Calculated properties

PBEsol run on diffusion of the pair of substitutional Mo and a vacancy on Ni sites along the Σ5 (310)[001] symmetric tilt grain boundary in CsCl-type NiAl (remark: not checked against measurements; a lower path may exist) finished: Em along [001] = 2.26 eV